First-principles data

B2 LuIr (space group Pm-3m) by MS2 (remark: doubtful) => D(E) averaged from about 0.2 eV below to about 0.2 eV above E_F 0.191 states/eV per atom, Fermi velocity averaged over the Fermi surface 2.362 10⁵ m/s
SnPbSr2O6 (space group P4/mmm), keeping the Ba2PbSnO6 lattice by PBE (remark: doubtful) => D(E) averaged from about 0.2 eV below to about 0.2 eV above E_F 0.052 states/eV per atom
HfCo3P2 (space group P6/mmm) by r2SCAN => D(E) averaged from about 0.2 eV below to about 0.2 eV above E_F 0.629 states/eV per atom, spin polarization around the Fermi energy 48.50 %, maximum spin magnetic moment on a single atom 0.489 μB
Co2FeIn (space group Fm-3m), on the lattice of Co2FeAl by LDA (remark: doubtful) => D(E) averaged from about 0.2 eV below to about 0.2 eV above E_F 0.317 states/eV per atom, spin polarization around the Fermi energy 20.85 %
cubic LuH2 by r2SCAN => D(E) averaged from about 0.2 eV below to about 0.2 eV above E_F 0.182 states/eV per atom, Fermi velocity averaged over the Fermi surface 7.671 10⁵ m/s
Ag4SbAs (space group P4mm), +3% [100] uniaxial strain by PBE => D(E) averaged from about 0.2 eV below to about 0.2 eV above E_F 0.416 states/eV per atom, E_strain 1.867 meV per atom, σ_uniaxial (tensile > 0) 1.245 GPa
MoSi (space group P213) by PBE => D(E) averaged from about 0.2 eV below to about 0.2 eV above E_F 0.686 states/eV per atom
hexagonal close-packed Al by LDA => D(E) averaged from about 0.2 eV below to about 0.2 eV above E_F 0.410 states/eV per atom, Fermi velocity averaged over the Fermi surface 15.21 10⁵ m/s
Ru4WTaTi2 (space group P4/mmm) by r2SCAN => D(E) averaged from about 0.2 eV below to about 0.2 eV above E_F 1.153 states/eV per atom
Au3K2 (space group Immm), under biaxial strain of +3.6% in the (001) plane, other dimensions fixed by r2SCAN => D(E) averaged from about 0.2 eV below to about 0.2 eV above E_F 0.202 states/eV per atom, E_strain 26.22 meV per atom, average in-plane stress (tensile positive) 3.834 GPa
VTa2C3 (space group Immm), (100) biaxial strain, ε = +0.75% by LDA => D(E) averaged from about 0.2 eV below to about 0.2 eV above E_F 0.421 states/eV per atom, E_strain 2.100 meV per atom, average in-plane stress (tensile positive) 5.176 GPa
CoGe (space group Pm-3m), keeping the RuGe lattice by r2SCAN (remark: doubtful) => D(E) averaged from about 0.2 eV below to about 0.2 eV above E_F 0.408 states/eV per atom, spin polarization around the Fermi energy 16.16 %
L12-ordered PdFe3 by r2SCAN => D(E) averaged from about 0.2 eV below to about 0.2 eV above E_F 0.973 states/eV per atom, Fermi velocity averaged over the Fermi surface 3.146 10⁵ m/s, spin polarization around the Fermi energy -74.73 %, maximum spin magnetic moment on a single atom 3.033 μB
PbInSe (space group R-3m) by rev-vdW-DF2 => D(E) averaged from about 0.2 eV below to about 0.2 eV above E_F 0.444 states/eV per atom
Pt2Ni2GeSi3 (space group Pm), +1.6% biaxial strain in the (100) plane by SCAN => D(E) averaged from about 0.2 eV below to about 0.2 eV above E_F 0.353 states/eV per atom
RuVO4 (space group Cmmm) by LDA => D(E) averaged from about 0.2 eV below to about 0.2 eV above E_F 0.577 states/eV per atom